NH₂/NH-terminated β-Si₃N₄(0001) (6.0 NH₂ nm⁻², 6.0 NH nm⁻²), band of the torsion of NH2 bonded to Si (mixed with the wag of NH2 bonded to Si; one mode per cell) at the reacting site before the step N-H* + N-Hf(NH2)3* → (N)2Hf(NH2)2* + NH3 (earlier: HfCl4 binds at N-H and loses Cl as HCl, then NH3 replaces the grafted group's Cl with NH2, releasing HCl (three times)), slab model with a cell area of 1.5 nm² by r²SCAN+rVV10 (remark: not checked against measurements) -> infrared intensity (per cell, field normal to the surface) 0.5 km/mol